Simulation summary

With r2SCAN, we obtain for an O atom (bonded to 2 Ga and 1 Zn; 3.95 Å from the defect) at interstitial H (charge +1; as a hydroxyl; nearest metals Zn at 2.5 Å, In at 2.6 Å, Zn at 2.6 Å, Ga at 2.7 Å and Zn at 2.9 Å) in amorphous InGaZnO$_{4}$ with a low mass density of 5.53 g cm⁻³ (remark: such values missed their lab check; a learned potential made the glass; the structure isn't a minimum in HSE06; includes a lasting rearrangement of the glass) a ¹⁷O C_Q of 5.44 MHz and a quadrupole asymmetry parameter η of 0.09.